Ca4MgZn (space group P4/mmm) / r2SCAN / formation energy -0.10 eV atom⁻¹
Sc2Rh5SiB2 (space group P4/mbm) / r2SCAN / bulk modulus 226 GPa
MgNiIr (space group Imma) / r2SCAN / nickel 3d density of states at the Fermi energy per eV per nickel atom 0.79 / iridium 5d density of states at the Fermi energy per eV per iridium atom 0.98
Ho2Zn(SO4)2(TeO3)2 (space group P-1) / r2SCAN shifted to the HSE06 gap / refractive index in the long-wavelength limit 1.81 / electronic dielectric constant 3.29 / RI at 589 nm 1.84 / static electronic birefringence 0.082 / double refraction for 589 nm light 0.090 / Vd 46